DFT results

r²SCAN gives the (111) surface of Y6Al2C in Fm-3m (11.1 Å film) a mean distance to the nearest neighbour of 2.605 Å, a distance between the film's outermost nuclei of 8.551 Å and a shortest distance between two atoms of 2.365 Å.

HSE06 predicts that the (001) surface of CaCoF₄ in I4₁/a (10.9 Å film) has a mean distance to the nearest neighbour of 1.996 Å, a distance between the film's outermost nuclei of 10.18 Å and a shortest distance between two atoms of 1.918 Å.

r²SCAN gives the (110) surface of NbRhSb in F-43m (6.5 Å film) a mean distance to the nearest neighbour of 2.616 Å, a distance between the film's outermost nuclei of 4.731 Å and a shortest distance between two atoms of 2.541 Å.

GGA-PBEsol gives a (100)-oriented film of Sc₂PdSi₂ (about 13 Å thick (on the ordered crystal's own axes), with Lu for the outermost Sc) a mean distance to the nearest neighbour of 2.567 Å, a height between the outermost atoms of 11.69 Å and a distance from a replaced site to the nearest atom of the rest of the film of 2.861 Å.